First-principles data

With r2SCAN, we obtain for the Hf/AlAs (110) contact an interface energy E_int of -0.02 J/m2.
With r2SCAN, we obtain for the Ag/InP (110) contact an interface energy E_int of 0.81 J/m2.
Calculations on the CuTe/AlN (000-1) contact with r2SCAN yield an interface energy E_int of 1.76 J/m2.
Calculations on CoAl on c-BN(110) with r2SCAN yield an interface energy E_int of 3.71 J/m2.
With r2SCAN, we obtain for the Ca5Si3/Si (110) contact, with Sr segregation an interface energy E_int of 0.18 J/m2.
Calculations on ScAg on 6H-SiC(000-1) with r2SCAN yield an interface energy E_int of 0.96 J/m2.
Calculations on VIr on Cd2SeTe(001) with r2SCAN yield an interface energy E_int of 1.37 J/m2.
Calculations on GdB6 on InAlAs2(001) with r2SCAN yield an interface energy E_int of 0.50 J/m2.
With r2SCAN, we obtain for the Hf2Ni/α-Ga2O3 (0001) contact an interface energy E_int of -4.73 J/m2.
Calculations on the ZrIr3/AlP (001) contact with r2SCAN yield an interface energy E_int of 0.41 J/m2.
With r2SCAN, we obtain for the LaH2/3C-SiC (110) contact an interface energy E_int of 1.50 J/m2.
With r2SCAN, we obtain for the LuSi/Si (001) contact, with Ga segregation an interface energy E_int of 1.06 J/m2.
With r2SCAN, we obtain for the LaSe/AlGaN2 (000-1) contact an interface energy E_int of 1.12 J/m2.
With r2SCAN, we obtain for the W/InAlP2 (001) contact an interface energy E_int of 1.55 J/m2.
Calculations on the RuGa/Ga2AsSb (001) contact with r2SCAN yield an interface energy E_int of 0.71 J/m2.
With r2SCAN, we obtain for PtSi on Si(110), with segregated Ir an interface energy E_int of 0.33 J/m2.
Calculations on the PtGe/Si (111) contact with r2SCAN yield an interface energy E_int of 0.08 J/m2.
Calculations on the Ti4P3/ZnSe (110) contact with r2SCAN yield an interface energy E_int of 0.62 J/m2.
Calculations on the Er/Ga2AsSb (110) contact with r2SCAN yield an interface energy E_int of -3.76 J/m2.
With r2SCAN, we obtain for the Nb6C5/Ge (001) contact an interface energy E_int of 1.04 J/m2.
Calculations on the Co2P/4H-SiC (0001) contact with r2SCAN yield an interface energy E_int of 1.28 J/m2.
Calculations on the IrO2/GaN (0001) contact with r2SCAN yield an interface energy E_int of -1.44 J/m2.
Calculations on the PdSn3/4H-SiC (0001) contact with r2SCAN yield an interface energy E_int of 1.63 J/m2.
With r2SCAN, we obtain for the Ti2N/O-terminated diamond (111) contact an interface energy E_int of -7.24 J/m2.
With r2SCAN, we obtain for NbIr3 on AlSb(110) an interface energy E_int of 1.02 J/m2.
Calculations on the RhPb/ZnO (000-1) contact with r2SCAN yield an interface energy E_int of 0.95 J/m2.
Calculations on the K/GaAs (001) contact with r2SCAN yield an interface energy E_int of -0.23 J/m2.
With r2SCAN, we obtain for the Ta3B4/β-Ga2O3 (001) contact an interface energy E_int of 1.59 J/m2.
Calculations on Mo3Ge on InGaP2(001) with r2SCAN yield an interface energy E_int of 0.70 J/m2.
Calculations on the NbB/6H-SiC (0001) contact with r2SCAN yield an interface energy E_int of 2.90 J/m2.
With r2SCAN, we obtain for the NiAl/ZnO (10-10) contact an interface energy E_int of -0.34 J/m2.
With r2SCAN, we obtain for MoIr3 on AlGaAs2(001) an interface energy E_int of 1.42 J/m2.